Simulation summary

| compound | symmetry | functional | remark | formation energy per atom [eV/atom] |
|---|---|---|---|---|
| Ba6MgZnSe8 | R32 | DFT-LDA | - | -1.74 |
| RhRuZrAg | #216 | DFT-LDA | - | -0.15 |
| Ta2Ti3Ni | R-3m | mBEEF | doubtful: it includes the strain energy of another functional's geometry | -0.05 |
| Sn2NbTiAs2 | #99 | SevenNet-0 (machine-learned potential) | - | -0.22 |
| ordered ZnSe0.4Te0.6 | #119 | hybrid DFT (HSE06) | - | -0.70 |
| Y3LuB4 | Cm | MACE-MPA-0 (machine-learned potential) | - | -0.40 |
| ScPdAg4 | F-43m | DFT (r2SCAN) | - | -0.11 |
| WS3 | P4/nmm | DFT (r2SCAN) | - | -0.17 |